Simulation summary

formula, symmetry, system, method, "shortest Gd–S separation, defect charge -1 [angstrom]", gadolinium displacement from the lattice site in the -1 charge state [angstrom], "shortest Gd–S separation, defect charge -3 [angstrom]", gadolinium displacement from the lattice site in the -3 charge state [angstrom]
2H-WS2, P63/mmc, Gd on W's site, HSE06, 2.58, 0.02, 2.59, 0.01